First-principles data

CSi (P63mc, hexagonal), C vacancy at the C core of the sessile vacancy-type Frank partial, 4H polytype, b = 1/4[0001], ξ along ⟨11-20⟩, faulted (0001) plane, lowest-energy core among those searched, 12.3 Å line length per defect; r²SCAN; lowest-energy site to core center distance (q = 0) 1.7 Å; ΔV/V (Voronoi) of its most favorable site in the clean core (q = 0) -0.4 %
Si (Fd-3m, cubic), Si interstitial at the perfect screw (0°) dislocation, Burgers vector 1/2⟨110⟩, line along ⟨110⟩, core structure: glide set, reconstructed with a double period, one defect per 15.4 Å of line; r²SCAN; lowest-energy site to core center distance (q = 0) 0.8 Å; ΔV/V (Voronoi) of its most favorable site in the clean core (q = 0) 3.8 %